Computed values

We ran LDA on Sn4S5Se3 (Cm) (-3% biaxial strain in (001), no Poisson relaxation) (remark: doubtful: the gap is so narrow that the bands may be inverted) and found that its hole conductivity effective mass (directional harmonic mean) is 0.593 mₑ.
When PbZnSe2 (P63mc) is calculated with rVV10, the atomic volume is 28.3 Å³/atom.